DFT results

When Sr3In3Ge2TaO14 (P321) is calculated with WC (remark: doubtful: it includes the strain energy of another functional's geometry), the ΔHf is -2.30 eV atom⁻¹.
When tetragonal MgSc₂Se₄ (P4̄2m) is calculated with MS-B86bl, the ΔHf is -1.39 eV atom⁻¹.
We ran MS-PBEl on orthorhombic FeCoPtAu₅ (Pmm2) (remark: doubtful: it includes the strain energy of another functional's geometry) and found that its ΔHf is 0.04 eV atom⁻¹.
We ran RPA@r2SCAN on tetragonal Ni₂AgPb (P4/mmm) (remark: doubtful: it includes the strain energy of another functional's geometry) and found that its ΔHf is 0.23 eV atom⁻¹.
We ran vdW-DF2 on Sr4AuAg3 (Pmm2) and found that its ΔHf is -0.61 eV atom⁻¹.
When tetragonal Ag₂LaYS₄ (I4̄m2) is calculated with DFT-PBEsol, the ΔHf is -1.31 eV atom⁻¹.
We ran RPA@r2SCAN on rhombohedral CaZnPH (R3̄m) (remark: doubtful: it includes the strain energy of another functional's geometry) and found that its ΔHf is -0.78 eV atom⁻¹.
We ran DFT-r2SCAN on orthorhombic Mg₂NiO₄ (Cmmm) and found that its ΔHf is -2.20 eV atom⁻¹.